## coincidence interface of NiAl(110) with Si-terminated 3C-SiC(111), matched at 10:14 surface cells, rotated by 10.9°, SiC strained by 1.4% and -0.6%
RPBE results
remark: not checked against measurements; an idealized interface
W_sep, cleavage plane in NiAl behind its interfacial layer: 2.84 J/m²

## coincidence interface of NiAl(110) with bcc Ta(110), matched at 2:3 surface cells, rotated by 0°, Ta strained by 0.1% and 0.1%
r2SCAN results
remark: not checked against measurements; an idealized interface
W_sep, cleavage plane in NiAl behind its interfacial layer: 3.53 J/m²